r2SCAN+rVV10 gives AgPb4O4Cl (P4/n) an electrons per atom (filled shells, O 2p) of 4.9, a band centre from the valence band top (filled shells, O 2p) of -2.46 eV, an electrons per atom (filled shells, Cl 3p) of 5.5 and a band centre from the valence band top (filled shells, Cl 3p) of -2.72 eV.